According to DFT-r2SCAN, H at the Σ11 STGB (boundary plane (332), tilt axis [1-10]) in fcc Cu (solute coverage of 0.83 nm⁻²) (remark: this method missed its lab check) has an energy change on moving the solute from its most stable bulk Cu site to the most stable segregation site (negative if bound) of -0.18 eV.

At the ωB97X-D3(BJ) level, the gas-phase reaction between ScBr3 and GeH2 yielding the insertion product Sc(GeH2Br)Br2 (remark: the bond is only partly broken in the product) shows a ΔS of reaction at 1 bar and 298 K of -150.1 J/(mol K) and a zero-point energy correction to the reaction enthalpy of 12.6 kJ/mol.